First-principles data

When Ba3Au2 (space group P-3m1) is calculated with r2SCAN meta-GGA, the width of hyperbolic range is 0.00 eV and the mean interband ε2 from 800 to 2500 nm is 27.

When Tl$_{2}$HgVCl$_{6}$ (space group I4/m, tetragonal) is calculated with r2SCAN+U+rVV10, the electron density of states mass is 0.45 m_e, the effective density of conduction states at 300 K is 7.5e+18 per cm³, the distance to the next conduction band of its spin is 2.37 eV, the distance to the conduction bottom of the other spin is 0.16 eV, the hole mass is 5.8 m_e and the hole density of states mass is 6.0 m_e.

When Fe$_{3}$InSn$_{5}$ (space group P6/mmm, hexagonal) is calculated with r2SCAN meta-GGA, the nearest neighbours (Fe–Fe) is 2.61 Å, the nearest neighbours (Fe–Sn) is 2.61 Å and the nearest neighbours (In–Sn) is 3.57 Å.

When K3NaBr4 (space group Cmmm) is calculated with r2SCAN+rVV10, the mean Bader basin volume (K) is 21.4 Å³, the mean Bader basin volume (Na) is 10.5 Å³ and the mean Bader basin volume (Br) is 46.5 Å³.

We ran r2SCAN meta-GGA on SrRhInSn (space group R3m, rhombohedral) and found that its absorption of a small sphere in water (400 to 700 nm) is 28 μm²/μm³ and its absorption of a small sphere in water (700 to 1350 nm) is 8.5 μm²/μm³.

We ran r2SCAN+rVV10 on Sr$_{6}$IrAu (space group C2/m, monoclinic) and found that its absorption of a small sphere in water (400 to 700 nm) is 45 μm²/μm³ and its absorption of a small sphere in water (700 to 1350 nm) is 8.5 μm²/μm³.

We ran r2SCAN meta-GGA on the Mössbauer signal from 119Sn nuclei in Zr$_{6}$SnO$_{2}$F$_{22}$ (space group P6$_{3}$mc, hexagonal) and found that its isomer shift against CaSnO3 or SnO2 (Sn) is 4.53 mm/s, its quadrupole splitting (Sn) is 0.13 mm/s, its field gradient Vzz (Sn) is -1.61 ×10²¹ V/m² and its field gradient's asymmetry (Sn) is 0.00.

When CaCoTeO6 (space group Cc) is calculated with r2SCAN+U, the calculated least direct gap is 1.73 eV and the calculated band gap with spin-orbit coupling is 1.69 eV.

We ran r2SCAN meta-GGA on MgPd8In2 (space group C2/m) and found that its colour CIELAB (L*) is 81, its colour CIELAB (a*) is 1, its colour CIELAB (b*) is 4 and its colour CIELAB (C*) is 4.

We ran r2SCAN+rVV10 on C$_{15}$H$_{11}$BrF$_{3}$NO$_{2}$S (space group P2$_{1}$, monoclinic) and found that its mean Bader basin volume (F) is 15.8 Å³.

We ran r2SCAN shifted to the HSE06 gap on CaHoCuSe$_{3}$ (space group Cmcm, orthorhombic) (remark: 4f levels left out) and found that its calculated onset above band gap is 0.71 eV, its onset of direct absorption at 10 per μm is 3.51 eV, its direct absorption at 589 nm is 0.00 per μm and its efficiency of an ideal solar cell 0.5 μm thick by direct absorption is 10.6 %.

When Zr$_{2}$Ni$_{3}$Si$_{5}$ (space group Ibam, orthorhombic) is calculated with r2SCAN meta-GGA, the volume is 13.8 Å³ per atom.